Calculated properties

Compound; System; Method; Remark; Result
gas-phase reaction PCl → P + Cl; -; a collision-limit estimate on r2SCAN-D4//PBE0-D3(BJ); not checked against measurements; "upper-limit estimate of log10(k∞ / s⁻¹) at T = 200 °C -23.0; upper-limit estimate of log10(k∞ / s⁻¹) at T = 300 °C -16.4; upper-limit estimate of log10(k∞ / s⁻¹) at T = 400 °C -11.8"
gas-phase reaction MgCp2(NHMe2) → MgCp2 + HNMe2; -; a collision-limit estimate on CCSD(T)//PBE0-D3(BJ); not checked against measurements; upper-limit estimate of log10(k∞ / s⁻¹) at T = 200 °C 12.3
gas-phase reaction ZrCl3(OSiH3) → ZrCl2(OSiH3) + Cl; -; a collision-limit estimate on ωB97M-V//PBE0-D3(BJ); not checked against measurements; "upper-limit estimate of log10(k∞ / s⁻¹) at T = 200 °C -35.2; upper-limit estimate of log10(k∞ / s⁻¹) at T = 300 °C -25.9; upper-limit estimate of log10(k∞ / s⁻¹) at T = 400 °C -19.4"
gas-phase reaction Mg(iPr)Cl → MgCl + iPr; -; a collision-limit estimate on PBE0-D3(BJ); not checked against measurements; "upper-limit estimate of log10(k∞ / s⁻¹) at T = 200 °C -3.2; upper-limit estimate of log10(k∞ / s⁻¹) at T = 300 °C 0.6; upper-limit estimate of log10(k∞ / s⁻¹) at T = 400 °C 3.2"
the gas-phase reaction CoCp(CO)(PF3) → CoCp(PF3) + CO; -; a collision-limit estimate on ωB97M-V//PBE0-D3(BJ); "not checked against measurements; unsure, as CCSD(T) disagrees"; "upper-limit estimate of log10(k∞ / s⁻¹) at T = 200 °C 5.8; upper-limit estimate of log10(k∞ / s⁻¹) at T = 300 °C 8.0; upper-limit estimate of log10(k∞ / s⁻¹) at T = 400 °C 9.6"
gas-phase reaction ZrCl4(NMe3) → ZrCl4 + NMe3; -; a collision-limit estimate on ωB97M-V//PBE0-D3(BJ); not checked against measurements; "upper-limit estimate of log10(k∞ / s⁻¹) at T = 200 °C 7.4; upper-limit estimate of log10(k∞ / s⁻¹) at T = 300 °C 9.4; upper-limit estimate of log10(k∞ / s⁻¹) at T = 400 °C 10.7"
gas-phase reaction [GaH2Et]2 → 2 GaH2Et; -; a collision-limit estimate on ωB97M(2)//PBE0-D3(BJ); not checked against measurements; "upper-limit estimate of log10(k∞ / s⁻¹) at T = 200 °C 8.1; upper-limit estimate of log10(k∞ / s⁻¹) at T = 300 °C 10.2; upper-limit estimate of log10(k∞ / s⁻¹) at T = 400 °C 11.6"
the gas-phase reaction NiMe2(cod) → NiMe2 + cod; cod: 1,5-cyclooctadiene; a collision-limit estimate on PBE0-D3(BJ); "not checked against measurements; a ground state's spin is unsure"; "upper-limit estimate of log10(k∞ / s⁻¹) at T = 200 °C 5.5; upper-limit estimate of log10(k∞ / s⁻¹) at T = 300 °C 8.1; upper-limit estimate of log10(k∞ / s⁻¹) at T = 400 °C 10.0"
gas-phase reaction SiF3Br → SiF3 + Br; -; a collision-limit estimate on r2SCAN-D4//PBE0-D3(BJ); not checked against measurements; "upper-limit estimate of log10(k∞ / s⁻¹) at T = 200 °C -27.7; upper-limit estimate of log10(k∞ / s⁻¹) at T = 300 °C -19.9; upper-limit estimate of log10(k∞ / s⁻¹) at T = 400 °C -14.5"
the gas-phase reaction ReO3Me → ReO2Me + O; -; a collision-limit estimate on PBE0-D3(BJ); "not checked against measurements; a ground state's spin is unsure"; "upper-limit estimate of log10(k∞ / s⁻¹) at T = 200 °C -51.8; upper-limit estimate of log10(k∞ / s⁻¹) at T = 300 °C -39.6; upper-limit estimate of log10(k∞ / s⁻¹) at T = 400 °C -31.0"
gas-phase reaction Hf(SiH3)(NMe2)3 → Hf(NMe2)3 + SiH3; -; a collision-limit estimate on r2SCAN-D4//PBE0-D3(BJ); not checked against measurements; "upper-limit estimate of log10(k∞ / s⁻¹) at T = 200 °C -12.5; upper-limit estimate of log10(k∞ / s⁻¹) at T = 300 °C -7.1; upper-limit estimate of log10(k∞ / s⁻¹) at T = 400 °C -3.3"
gas-phase reaction AlCl2(NHtBu) → AlCl2 + NHtBu; -; a collision-limit estimate on ωB97M(2)//PBE0-D3(BJ); not checked against measurements; "upper-limit estimate of log10(k∞ / s⁻¹) at T = 200 °C -26.7; upper-limit estimate of log10(k∞ / s⁻¹) at T = 300 °C -18.5; upper-limit estimate of log10(k∞ / s⁻¹) at T = 400 °C -12.8"
gas-phase reaction LaPhCl2 → LaCl2 + Ph; -; a collision-limit estimate on PBE0-D3(BJ); not checked against measurements; "upper-limit estimate of log10(k∞ / s⁻¹) at T = 200 °C -16.9; upper-limit estimate of log10(k∞ / s⁻¹) at T = 300 °C -10.7; upper-limit estimate of log10(k∞ / s⁻¹) at T = 400 °C -6.3"
gas-phase reaction [In(NH2)]2 → 2 In(NH2); -; a collision-limit estimate on ωB97M-V//PBE0-D3(BJ); not checked against measurements; "upper-limit estimate of log10(k∞ / s⁻¹) at T = 200 °C 5.2; upper-limit estimate of log10(k∞ / s⁻¹) at T = 300 °C 7.4; upper-limit estimate of log10(k∞ / s⁻¹) at T = 400 °C 9.0"
the gas-phase reaction MgF2 → MgF + F; -; a collision-limit estimate on CCSD(T)//PBE0-D3(BJ); not checked against measurements; "upper-limit estimate of log10(k∞ / s⁻¹) at T = 200 °C -47.1; upper-limit estimate of log10(k∞ / s⁻¹) at T = 300 °C -35.9; upper-limit estimate of log10(k∞ / s⁻¹) at T = 400 °C -28.1"
gas-phase reaction GaCl2(NC4H8) → GaCl2 + NC4H8; NC4H8: pyrrolidino; a collision-limit estimate on PBE0-D3(BJ); not checked against measurements; "upper-limit estimate of log10(k∞ / s⁻¹) at T = 200 °C -12.0; upper-limit estimate of log10(k∞ / s⁻¹) at T = 300 °C -6.4; upper-limit estimate of log10(k∞ / s⁻¹) at T = 400 °C -2.5"
gas-phase reaction AsH2Cl → AsH2 + Cl; -; a collision-limit estimate on CCSD(T)//PBE0-D3(BJ); not checked against measurements; "upper-limit estimate of log10(k∞ / s⁻¹) at T = 200 °C -16.5; upper-limit estimate of log10(k∞ / s⁻¹) at T = 300 °C -10.8; upper-limit estimate of log10(k∞ / s⁻¹) at T = 400 °C -6.8"
gas-phase reaction SiI3 → SiI2 + I; -; a collision-limit estimate on r2SCAN-D4//PBE0-D3(BJ); not checked against measurements; "upper-limit estimate of log10(k∞ / s⁻¹) at T = 200 °C -2.6; upper-limit estimate of log10(k∞ / s⁻¹) at T = 300 °C 0.7; upper-limit estimate of log10(k∞ / s⁻¹) at T = 400 °C 3.0"
gas-phase reaction Nb(NEt2)5 → Nb(NEt2)4 + NEt2; -; a collision-limit estimate on ωB97M(2)//PBE0-D3(BJ); not checked against measurements; "upper-limit estimate of log10(k∞ / s⁻¹) at T = 200 °C -0.9; upper-limit estimate of log10(k∞ / s⁻¹) at T = 300 °C 3.0; upper-limit estimate of log10(k∞ / s⁻¹) at T = 400 °C 5.8"
the gas-phase reaction GaCl2(OSiMe3) → GaCl2 + OSiMe3; -; a collision-limit estimate on ωB97M(2)//PBE0-D3(BJ); not checked against measurements; "upper-limit estimate of log10(k∞ / s⁻¹) at T = 200 °C -29.0; upper-limit estimate of log10(k∞ / s⁻¹) at T = 300 °C -20.5; upper-limit estimate of log10(k∞ / s⁻¹) at T = 400 °C -14.5"
gas-phase reaction In(thd) → In + thd; thd: 2,2,6,6-tetramethyl-3,5-heptanedionato; a collision-limit estimate on ωB97M(2)//PBE0-D3(BJ); "not checked against measurements; spin-orbit coupling is treated only roughly"; "upper-limit estimate of log10(k∞ / s⁻¹) at T = 200 °C -25.1; upper-limit estimate of log10(k∞ / s⁻¹) at T = 300 °C -17.6; upper-limit estimate of log10(k∞ / s⁻¹) at T = 400 °C -12.3"
gas-phase reaction La(nPr)3 → La(nPr)2 + nPr; -; a collision-limit estimate on ωB97M(2)//PBE0-D3(BJ); not checked against measurements; "upper-limit estimate of log10(k∞ / s⁻¹) at T = 200 °C -9.1; upper-limit estimate of log10(k∞ / s⁻¹) at T = 300 °C -3.8; upper-limit estimate of log10(k∞ / s⁻¹) at T = 400 °C -0.1"
gas-phase reaction VBr4 → VBr3 + Br; -; a collision-limit estimate on CCSD(T)//PBE0-D3(BJ); "not checked against measurements; the program warned about an electronic state"; "upper-limit estimate of log10(k∞ / s⁻¹) at T = 200 °C -10.9; upper-limit estimate of log10(k∞ / s⁻¹) at T = 300 °C -6.0; upper-limit estimate of log10(k∞ / s⁻¹) at T = 400 °C -2.5"
gas-phase reaction AgCl(NH3) → AgCl + NH3; -; a collision-limit estimate on ωB97M(2)//PBE0-D3(BJ); not checked against measurements; "upper-limit estimate of log10(k∞ / s⁻¹) at T = 200 °C 2.9; upper-limit estimate of log10(k∞ / s⁻¹) at T = 300 °C 5.4; upper-limit estimate of log10(k∞ / s⁻¹) at T = 400 °C 7.1"
gas-phase reaction RhCp(CO)(NMe3) → RhCp(NMe3) + CO; -; a collision-limit estimate on r2SCAN-D4//PBE0-D3(BJ); not checked against measurements; "upper-limit estimate of log10(k∞ / s⁻¹) at T = 200 °C -7.9; upper-limit estimate of log10(k∞ / s⁻¹) at T = 300 °C -3.1; upper-limit estimate of log10(k∞ / s⁻¹) at T = 400 °C 0.2"
gas-phase reaction BiCl2(OSiMe3) → BiCl2 + OSiMe3; -; a collision-limit estimate on r2SCAN-D4//PBE0-D3(BJ); not checked against measurements; "upper-limit estimate of log10(k∞ / s⁻¹) at T = 200 °C -14.6; upper-limit estimate of log10(k∞ / s⁻¹) at T = 300 °C -8.6; upper-limit estimate of log10(k∞ / s⁻¹) at T = 400 °C -4.4"
gas-phase reaction ScCl2(OMe) → ScCl2 + OMe; -; a collision-limit estimate on ωB97M(2)//PBE0-D3(BJ); not checked against measurements; "upper-limit estimate of log10(k∞ / s⁻¹) at T = 200 °C -36.7; upper-limit estimate of log10(k∞ / s⁻¹) at T = 300 °C -27.2; upper-limit estimate of log10(k∞ / s⁻¹) at T = 400 °C -20.5"
gas-phase reaction Si(SiMe3)4 → Si(SiMe3)3 + SiMe3; -; a collision-limit estimate on r2SCAN-D4//PBE0-D3(BJ); not checked against measurements; "upper-limit estimate of log10(k∞ / s⁻¹) at T = 200 °C -11.3; upper-limit estimate of log10(k∞ / s⁻¹) at T = 300 °C -5.6; upper-limit estimate of log10(k∞ / s⁻¹) at T = 400 °C -1.6"
gas-phase reaction BCl3(NH2Me) → BCl3 + MeNH2; -; a collision-limit estimate on PBE0-D3(BJ); not checked against measurements; "upper-limit estimate of log10(k∞ / s⁻¹) at T = 200 °C 4.2; upper-limit estimate of log10(k∞ / s⁻¹) at T = 300 °C 6.7; upper-limit estimate of log10(k∞ / s⁻¹) at T = 400 °C 8.4"
gas-phase reaction Sr(dmamp)2 → Sr(dmamp) + dmamp; dmamp: 1-dimethylamino-2-methyl-2-propoxo; a collision-limit estimate on r2SCAN-D4//PBE0-D3(BJ); not checked against measurements; "upper-limit estimate of log10(k∞ / s⁻¹) at T = 200 °C -21.6; upper-limit estimate of log10(k∞ / s⁻¹) at T = 300 °C -14.1; upper-limit estimate of log10(k∞ / s⁻¹) at T = 400 °C -8.8"
the gas-phase reaction AlMe2(OEt) → AlMe(OEt) + Me; -; a collision-limit estimate on ωB97M(2)//PBE0-D3(BJ); not checked against measurements; "upper-limit estimate of log10(k∞ / s⁻¹) at T = 200 °C -20.7; upper-limit estimate of log10(k∞ / s⁻¹) at T = 300 °C -13.9; upper-limit estimate of log10(k∞ / s⁻¹) at T = 400 °C -9.2"
gas-phase reaction AlMe2(SH) → AlMe2 + SH; -; a collision-limit estimate on CCSD(T)//PBE0-D3(BJ); not checked against measurements; "upper-limit estimate of log10(k∞ / s⁻¹) at T = 200 °C -27.7; upper-limit estimate of log10(k∞ / s⁻¹) at T = 300 °C -19.8; upper-limit estimate of log10(k∞ / s⁻¹) at T = 400 °C -14.3"